DFT results

Formula	Case	Functional	Remark	Result
PtO adsorbed on the Pt(111) surface	-	optB88-vdW//rev-vdW-DF2	the same calculation in rev-vdW-DF2 missed its lab check	adsorption energy (negative if bound) -3.98 eV; formation energy (against Pt(s), H2O(g) and H2(g)) 2.10 eV
low-density amorphous InGaZnO4 (5.24 g/cm³)	In atom (neighbours O at 2.06, 2.06, 2.09 and 2.11 Å; nearest metal Zn at 3.24 Å; 5.4 Å from the defect) at an O vacancy (charge +1; the missing O was bonded to 1 In, 1 Ga and 2 Zn; nearest metals In at 1.9 Å, Zn at 2.3 Å, Zn at 2.4 Å, Ga at 2.7 Å and Zn at 3.6 Å)	HSE06 on r2SCAN geometries	a learned potential made the glass; this form is never the stable one in HSE06	net s spin on the atom (in its PAW sphere) 0.005 electrons; net p spin on the atom (in its PAW sphere) 0.002 electrons; net d spin on the atom (in its PAW sphere) 0.001 electrons